{"formula": "HgCdIn₆Ge₆Sb₂O₂₈", "sg": "R3̄m", "case": "start: r²SCAN", "xc": "GW (G₀W₀@r2SCAN)", "calculated Eg [eV]": 2.52}
{"formula": "KNN (KNaNb₂O₆)", "sg": "Amm2", "xc": "HSE06 hybrid DFT", "calculated Eg [eV]": 3.46}
{"formula": "GaAl₃Te₆ (gallium aluminum telluride)", "sg": "P2₁", "xc": "DD-r2SCANH with spin-orbit coupling", "calculated Eg [eV]": 2.14}
{"formula": "MoSn₁₅Ge₁₆Si₃₁N", "sg": "P1", "xc": "HSE06 hybrid DFT", "calculated Eg [eV]": 0.32}